Simulation summary

We ran r2SCAN-D4//ωB97X-D3(BJ) on gaseous HfCl(OMe)3 (name: chlorotrimethoxohafnium) (remark: not checked against measurements; the ion is at best metastable; a dipole-bound anion wouldn't show in this basis) and found that its adiabatic electron affinity is -0.18 eV. We ran PBE0-D3(BJ)//ωB97X-D3(BJ) on gaseous TeS (name: tellurium monosulfide) (remark: this method's mean absolute error is over its lab check's limit) and found that its adiabatic electron affinity is 1.97 eV. When gaseous Me2SO2 (name: dimethyl sulfone) is calculated with r2SCAN-D4//ωB97X-D3(BJ) (remark: not checked against measurements; the ion is at best metastable; a dipole-bound anion wouldn't show in this basis), the adiabatic electron affinity (the anion is in loosely held pieces) is -0.35 eV. When gaseous PH(NCO) (name: hydrido(isocyanato)phosphorus) is calculated with ωB97M-V//ωB97X-D3(BJ) (remark: not checked against measurements), the adiabatic electron affinity is 1.55 eV. We ran B2GP-PLYP-D3(BJ)//ωB97X-D3(BJ) on gaseous Ru(allyl) (name: (allyl)ruthenium) (remark: not checked against measurements; a ground state's spin is unsure; lacks the spin-orbit correction) and found that its adiabatic electron affinity is 0.35 eV. When gaseous IrCp(CO)(PMe3) (name: carbonyl(cyclopentadienyl)(trimethylphosphine)iridium) is calculated with PBE0-D3(BJ)//ωB97X-D3(BJ) (remark: not checked against measurements; the ion is at best metastable; a dipole-bound anion wouldn't show in this basis), the adiabatic electron affinity is -0.41 eV. We ran CCSD(T)//ωB97X-D3(BJ) on gaseous Nb(NH2)3 (name: triamidoniobium) (remark: not checked against measurements; a ground state's spin is unsure) and found that its adiabatic electron affinity is 0.22 eV and its anion vertical detachment energy is 0.79 eV. When gaseous GeMe3(OAc) (name: (acetato)trimethylgermane) is calculated with ωB97M-V//ωB97X-D3(BJ) (remark: not checked against measurements; the ion is at best metastable), the adiabatic electron affinity (the anion is in loosely held pieces) is -0.74 eV and the anion vertical detachment energy (the anion is in loosely held pieces) is 2.97 eV.